DFT results

Si3C5, sheet / PET-OMAD-S (machine-learned potential) (remark: doubtful: the cell and its end members may not have kept one structure) / energy of mixing from C and Si as such sheets: 268.6 meV/atom